aqueous-phase Si–N bond breaking by HCl in silicon nitride modeled by the Si(NH$_2$)$_2$F-NHSiH$_3$ cluster, associative reaction path, 1 M etchant as a preformed complex, 3 added explicit waters
functional: ωB97M-V/SMD//B3LYP-D4
remark: this method missed its lab check
Gibbs energy of the third intermediate relative to the separated reactants (adduct, 25 °C): -63.9 kJ/mol
Gibbs energy of the fourth transition state relative to the separated reactants (Si-Cl forms, 25 °C): 6.5 kJ/mol
Gibbs energy of the fourth intermediate relative to the separated reactants (adduct, 25 °C): -13.8 kJ/mol
Gibbs energy of the fifth transition state relative to the separated reactants (Si-N breaks, 25 °C): 9.4 kJ/mol
Gibbs energy of the product complex relative to the separated reactants (25 °C): -37.4 kJ/mol